formula & case & functional & result \\
\hline
layered hexagonal (held flat) GaN with B on 2.08% of the cation sites & stress-free, one quasi-random Ga47BN48 cell & r2SCAN+rVV10 & mean Bader charge on Ga atoms 1.70 e; mean Bader charge on B atoms 2.26 e; mean Bader charge on N atoms -1.72 e \\
wurtzite-type GaN with gadolinium substituted on 16.7% of the cation sites & (0001) thin film under -1% biaxial strain, one quasirandom Ga$_{40}$Gd$_8$N$_{48}$ supercell & r2SCAN+rVV10 & mean Bader charge on Ga atoms 1.64 e; mean Bader charge on Gd atoms 1.90 e; mean Bader charge on N atoms -1.68 e \\
zinc blende GaN with Er on 41.7% of the cation sites & stress-free, one quasi-random Ga28Er20N48 cell & r2SCAN+rVV10 & mean Bader charge on Ga atoms 1.59 e; mean Bader charge on Er atoms 1.89 e; mean Bader charge on N atoms -1.72 e \\
monoclinic ZrO$_2$, space group P21/c, doped with gallium (6.25% of cation sites) and containing 1.56% compensating oxygen vacancies & polar-phase (001) in-plane lattice, ε$_∥$ = -3%, this phase in its lowest-energy epitaxial orientation, single quasirandom Zr$_{30}$Ga$_2$O$_{63}$ supercell & r2SCAN+rVV10 & mean Bader charge on Ga atoms 2.00 e; mean Bader charge on Zr atoms 2.67 e; mean Bader charge on O atoms -1.34 e \\
sphalerite-structure GaN:(Mg,Zr) with 12.5 at.% Mg and 12.5 at.% Zr relative to all cations & unstressed, disorder represented by a single Ga$_{36}$Mg$_6$Zr$_6$N$_{48}$ quasirandom cell & r2SCAN+rVV10 & mean Bader charge on Ga atoms 1.63 e; mean Bader charge on Zr atoms 2.27 e; mean Bader charge on Mg atoms 1.69 e; mean Bader charge on N atoms -1.72 e \\
O-doped zinc-blende Ga$_{0.75}$Sc$_{0.25}$N with 12.5% anion substitution and compensating cation vacancies on 4.17% of cation sites & unstressed, disorder represented by a single Ga$_{34}$Sc$_{12}$N$_{42}$O$_6$ quasirandom cell & r2SCAN+rVV10 & mean Bader charge on Ga atoms 1.65 e; mean Bader charge on Sc atoms 1.90 e; mean Bader charge on N atoms -1.69 e; mean Bader charge on O atoms -1.34 e \\
layered hexagonal GaN doped with 16.7 cat% B, held flat & Ga$_{40}$B$_8$N$_{48}$ SQS supercell, one configuration, coherent with wurtzite (0001) at +1% biaxial strain & r2SCAN+rVV10 & mean Bader charge on Ga atoms 1.68 e; mean Bader charge on B atoms 2.27 e; mean Bader charge on N atoms -1.78 e \\
wurtzite-type GaN with scandium substituted on 50% of the cation sites & (0001) thin film under -3% biaxial strain, one quasirandom Ga$_{24}$Sc$_{24}$N$_{48}$ supercell & r2SCAN+rVV10 & mean Bader charge on Ga atoms 1.64 e; mean Bader charge on Sc atoms 1.87 e; mean Bader charge on N atoms -1.76 e \\
polar o-Hf$_{0.5}$Zr$_{0.5}$O$_2$ with 6.25% of the cations replaced by Ga and 1.56% of the O sites left vacant as compensation & (111) thin film under +1% biaxial strain, one quasirandom Hf$_{15}$Zr$_{15}$Ga$_2$O$_{63}$ supercell & r2SCAN+rVV10 & mean Bader charge on Ga atoms 2.00 e; mean Bader charge on Hf atoms 2.73 e; mean Bader charge on Zr atoms 2.69 e; mean Bader charge on O atoms -1.35 e \\
wurtzite-type GaN with lanthanum substituted on 16.7% of the cation sites & unstressed, disorder represented by a single Ga$_{40}$La$_8$N$_{48}$ quasirandom cell & r2SCAN+rVV10 & mean Bader charge on Ga atoms 1.62 e; mean Bader charge on La atoms 1.85 e; mean Bader charge on N atoms -1.66 e \\
polar orthorhombic (Pca21) Hf0.5Zr0.5O2 with Ga on 12.5% of the cation sites and compensating vacancies on 3.12% of the O sites & (001) film at -2% biaxial strain, one quasi-random Hf14Zr14Ga4O62 cell & r2SCAN+rVV10 & mean Bader charge on Ga atoms 2.01 e; mean Bader charge on Hf atoms 2.72 e; mean Bader charge on Zr atoms 2.68 e; mean Bader charge on O atoms -1.35 e \\
layered hexagonal GaN doped with 16.7 cat% Sc, held flat & Ga$_{40}$Sc$_8$N$_{48}$ SQS supercell, one configuration, coherent with wurtzite (0001) at -3% biaxial strain & r2SCAN+rVV10 & mean Bader charge on Ga atoms 1.63 e; mean Bader charge on Sc atoms 1.91 e; mean Bader charge on N atoms -1.68 e \\